Within SCAN, Y3ScC2 (R-3m) (remark: doubtful: it includes the strain energy of another functional's geometry) is found to have an excess enthalpy over a mechanical mixture of R-3m Y2C and R-3m Sc2C of 20.49 meV/atom.